DFT results

## Tl2Ga3P3S3 in Pm, at the lattice parameters of Tl2In3P3S3
PET-OMAD-S+D3(BJ) (machine-learned potential) results
wavenumber of the lowest-lying optical phonon at the Brillouin zone centre (negative if imaginary): 33.14 cm^-1

## Cu3InAl2 in P4/mmm
HSE06 results
wavenumber of the lowest-lying optical phonon at the Brillouin zone centre (negative if imaginary): 65.89 cm^-1